| compound | system | theory | remark | tail-group tilt (from surface normal) [degrees] |
|---|---|---|---|---|
| hydroxylated (1-102) surface of α-Al2O3, with 4.1 terminal and 4.1 bridging OH per square nanometre | ordered monolayer of the aminosilane C12H29NSi (O-H* + R-SiMe2(NMe2) → O-SiMe2R* + HNMe2, R = octyl), 1-molecule cell, 2.05 molecules/nm² | rev-vdW-DF2 | this kind of calculation missed its lab check; such tilts were far too large | 67 |
| bare Co(0001) | ordered monolayer of the carboxylic acid C13H10O2 (R-COOH → RCOO* + ½ H2, R = biphenyl-4-yl), 3.17 molecules per nm², 1 per cell | rev-vdW-DF2 | this kind of calculation missed its lab check; such tilts were far too large | 46 |
| pristine AlN(10-10) | ordered monolayer of the phosphonic acid C10H6F17O3P (R-PO(OH)2 → RPO3H* + H*, R = 1H,1H,2H,2H-perfluorodecyl, H* on a surface anion), 1-molecule cell, 2.16 molecules/nm² | rev-vdW-DF2 | this kind of calculation missed its lab check; such tilts were far too large; protons moved, so the layer isn't quite the equation's product | 60 |
| bare Nb(110) | ordered monolayer of the phosphonic acid C12H27O3P (R-PO(OH)2 → RPO3H* + ½ H2, R = dodecyl), 4.34 molecules per nm², 1 per cell | rev-vdW-DF2 | this kind of calculation missed its lab check; such tilts were far too large | 37 |